With vdW-DF-cx, we obtain for Rb [Im-3m] a bulk modulus of 3 GPa. In the lab, it shows a bulk modulus of 2.6 GPa (cubic, 298 K).

Calculations on rhombohedral germanium monotelluride with optB86b-vdW yield a bulk modulus of 37 GPa. In experiments on GeTe (R3m), the bulk modulus is 49.9 GPa.

Calculations on vanadium tetraphosphide [C2/c] with r2SCAN meta-GGA yield a bulk modulus of 66 GPa.

Calculations on MnNi3S4 [P-43m] with r2SCAN meta-GGA yield a bulk modulus of 48 GPa.